Simulation summary

The (110) surface of HfTiNi2Sn2 (Pmn21) (3.8 Å film) was studied in r2SCAN, where its ionization energy equals 4.3 eV. Na2Re2AsP (P4mm) (under +3% of biaxial strain in the (001) plane) was studied in SCAN, where its density of states N(E) averaged over approximately EF ± 0.4 eV equals 0.515 states/eV per atom.